interstitial oxygen near the 4H-SiC(112̄0)/SiO₂ interface, 1.1 Å into the 4H-SiC from interface 2, bonded to 2 Si at charge 0, bonded to 2 Si at charge -2 by HSE06 (remark: one site in one model; shallow levels aren't counted; its rebonding leaves an atom further out short of a bond; the defect moves or rebonds away from this site; its depth differs with its charge) => stable charge with the Fermi level at the VBM of 4H-SiC 0.00 e, stable charge with the Fermi level at the CBM of 4H-SiC -2 e